r2SCAN+rVV10 predicts that La₄Br₅Cl [C2/m] (remark: metallic, and in good metals electrons carry most of the heat) has a K/μ of 2.22, a longitudinal speed of sound of 3.11 km/s, a transverse elastic wave velocity vt of 1.65 km/s, a mean sound speed of 1.84 km/s, a Debye temperature (ΘD) of 175 K and a minimum lattice thermal conductivity of 0.36 W/(m·K).
DFT (r2SCAN) gives ZnPd₅ [C2/m] a lightness (L*) of 85, a CIELAB red-green coordinate a* of 0.00, a b* of 5 and a chroma (C*ab) of 5.